Computed values

At the r2SCAN+U level, Li3V2O5 (C2/m) shows a maximum local magnetic moment of 1.44 μB, a magnetic polarization J of 0.00 T and a magnetic energy difference ΔE = E_other − EFM (lowest-energy other order) of -38 meV per magnetic atom.

At the r2SCAN+rVV10 level, Co3Ni2Rh (Amm2) shows a maximum local magnetic moment of 2.06 μB, a magnetic polarization J of 1.39 T, a magnitude of the spin polarisation of the Fermi-level density of states of 61 % and a magnetic energy difference ΔE = E_other − EFM (lowest-energy other order) of 153 meV per magnetic atom.